Simulation summary

Cu2InGaSe2Te2 (space group C2) by r2SCAN → d_min(Se–first shell) 2.423 Å, maximum first-shell bond length around selenium 2.645 Å
Cs2AuPbF6 (space group Fm-3m, No. 225) by LDA+U → density of states within about 0.2 eV of the Fermi energy 0.177 states/eV per atom
ScZrRu2 (space group P4/mmm, No. 123) by HISS+SOC → average volume per atom 17 Å³/atom
LiBa2TiO6 (space group Fm-3m, No. 225) by PBEsol → average volume per atom 13 Å³/atom
ordered Hf0.5Zr0.5O2 (space group Cmmm, No. 65) by LDA → average volume per atom 12 Å³/atom
ordered Ga0.4Al0.6Sb (space group R3m, No. 160), at 4 GPa by PBEsol (remark: doubtful) → one-third of the trace of the high-frequency dielectric tensor 13.23, long-wavelength refractive index n∞ averaged over polarisation directions 3.637
Hf2WAl3 (space group R-3m, No. 166) by SG4 → density of states within about 0.2 eV of the Fermi energy 0.644 states/eV per atom, VRH shear modulus G 100.7 GPa, E_Hill 247.6 GPa, elastic constant C11 273.5 GPa, elastic constant C12 85.07 GPa, elastic constant C13 91.78 GPa
AuInAg2 (space group P4/mmm, No. 123) by PET-OMat-S (machine-learned potential) → bulk modulus K 70 GPa
LaY5Al4 (space group P4/mmm, No. 123) by HISS → theoretical energy gap 0.0 eV
pyrite-type SnO2 (space group Pa-3, No. 205) by N12 → theoretical direct gap Eg,dir 1.166 eV; vs measured: SnO2 (P42/mnm): band gap = 3.5 eV (n-type electrode)
In2MnMgF6 (space group Fm-3m, No. 225) by HSE06 → lowest optical phonon frequency at Γ (imaginary shown as negative) 28.75 cm⁻¹
PtTe5 (space group P2/m, No. 10) by HSE06 → bulk modulus K 38 GPa
Ba3VSe5 (space group I4/mcm) by MACE-MPA-0+D3(BJ) (machine-learned potential) → average volume per atom 29 Å³/atom
LaYGa2In2 (space group P-3m1, No. 164) by PBEsol → density of states within about 0.2 eV of the Fermi energy 0.497 states/eV per atom, VRH shear modulus G 32.72 GPa, E_Hill 82.84 GPa, elastic constant C11 133.3 GPa, elastic constant C12 38.07 GPa, elastic constant C13 55.56 GPa
titanite-type CaGe2O5 (space group C2/c, No. 15) by SevenNet-0 (machine-learned potential) → lowest optical phonon frequency at Γ (imaginary shown as negative) 78.87 cm⁻¹
GeSi5C6 (space group P3m1, No. 156) by HSE06 → theoretical direct gap Eg,dir 4.118 eV